rhombohedral Al₃B₂P₅ (R3m, no. 160), neutral B vacancy (site 2 of 2), 30-atom cell by DFT (PBEsol) (remark: doubtful: the moment doesn't fit the electron count, so bands are partly filled on this k-mesh) -> total magnetic moment per cell 1.268 μB, maximum spin magnetic moment on a single atom 0.106 μB
cubic MgO₂, B incorporated on the O sublattice, 6.25% B by mTASK -> total magnetic moment per cell 1 μB, maximum spin magnetic moment on a single atom 0.128 μB
SrCa2TeO6 (R-3), neutral Sr vacancy, 40-atom cell by r²SCAN+D3(BJ) -> total magnetic moment per cell 2 μB, maximum spin magnetic moment on a single atom 0.296 μB
monoclinic MgCd₆HgTe₈ (Pm, no. 6), Bi incorporated on the Te sublattice (site 7 of 8), 1 in 16 by PBEsol+D3 (remark: doubtful: the moment doesn't fit the electron count, so bands are partly filled on this k-mesh) -> total magnetic moment per cell 0.556 μB, maximum spin magnetic moment on a single atom 0.236 μB